DFT results

Zr5SiSn3 [P63/mcm], on the lattice of Zr5CuSn3 | DFT-r2SCAN | average nearest-neighbor distance ⟨dNN⟩ 2.841 Å | average Si-site bond length (8 nearest neighbors) 2.739 Å
BaCuNiF₇ [C2, #5] | PBE+U | a-axis length 10.85 Å | lattice parameter b 9.928 Å | lattice constant c 5.577 Å | β (conventional cell) 117.3 °
tungsten disulfide [P6₃/mmc, #194], uniaxially strained by +1.5% along [1-100], zero transverse strain | GLLB-SC | calculated electronic band gap 1.4 eV [lab value: unstrained WS2 (layer-type, P63/mmc): band gap = 1.35 eV]
ordered In₀.₅Ga₀.₅N [P3m1, #156] | PET-OMat-S (machine-learned potential) (remark: without LO-TO splitting) | maximum zone-center phonon frequency (no LO-TO splitting) 621 cm⁻¹
YGa₂BN₄ [P3m1, #156] | PET-MAD-S 1.6 (machine-learned potential) | mean atomic volume 12 Å3/atom
zinc blende copper(I) bromide, uniaxially strained by +2% along [111], zero transverse strain | DFT-PBEsol | average nearest-neighbor distance ⟨dNN⟩ 2.431 Å | shortest bond length from Br to its first coordination sphere 2.431 Å | longest Br bond length in the first coordination shell 2.435 Å
Sn₂GePb [Pmm2, #25] | DFT (LDA) | DOS near EF (about ±0.2 eV) 0.151 states/eV per atom | Fermi-surface average of vF 6.130 10⁵ m/s
Mg₂CuZnO₄ [P4/mmm, #123] | DFT-r2SCAN | DOS near EF (about ±0.2 eV) 0.175 states/eV per atom
ordered Ba₀.₅Sr₀.₅TiO₃ [Fm-3m, #225], uniaxial [110] strain of -0.5% | PET-OMAD-S (machine-learned potential) | mean atomic volume 12 Å3/atom
PbGe15 [P3m1] | GFN1-xTB (tight binding) | C33 114.7 GPa | C44 24.58 GPa | Poisson's ratio from the Hill-averaged bulk and shear moduli 0.319 | longitudinal wave velocity of the polycrystalline aggregate 4.355 km s⁻¹ | polycrystalline transverse sound velocity 2.245 km s⁻¹ | Debye temperature ΘD from the average sound velocity 255.0 K
InGa3P4 [Cm], +3.6% biaxial strain in the (100) plane, other dimensions held | GLLB-SC | electron effective mass m* 0.12 mₑ
sudburyite (palladium antimonide), +3% biaxial strain parallel to (10-10) | MACE-MPA-0 (machine-learned potential) (remark: without LO-TO splitting) | maximum zone-center phonon frequency (no LO-TO splitting) 155 cm⁻¹
La₂RuAlO₆ [C2/m, #12] | DFT-PBE | ΔEf -2.6 eV atom⁻¹
LaCu₂ [P6/mmm, #191] | DFT-PBE | DOS near EF (about ±0.2 eV) 0.611 states/eV per atom | Fermi-surface average of vF 5.442 10⁵ m/s
IGZO [R3m, #160], uniaxial [0001] strain of -3.6% | DFT-PBE | calculated electronic band gap 1.4 eV [lab value: unstrained InGaZnO4 (phase not stated): band gap = 3.4 eV]
ordered Sc₀.₇₅In₀.₂₅N [P-43m, #215], +1% biaxial strain parallel to (111) | GW (G0W0@PBEsol) | calculated electronic band gap 2.9 eV